Simulation summary

crystal; symmetry; case; method; result
monoclinic NbMoAs2; #7; -; PBEsol; cell volume per atom 16.5 Å3/atom
Fe2Pd2Ni5; C2/m; -; HSE06; "DOS near EF (about ±0.4 eV) 0.341 states/eV per atom; spin polarization around the Fermi energy -35.64 %; largest local magnetic moment (spin contribution) 3.535 μ_B"
rhombohedral Sr2P(11-20) slab; #166; 8.9 Å slab; vdW-DF; DOS near EF (about ±0.2 eV) 0.241 states/eV per atom
orthorhombic ordered Hf0.5Ti0.5RhSi; #31; -; PET-OMat-S (machine-learned potential); cell volume per atom 15.2 Å3/atom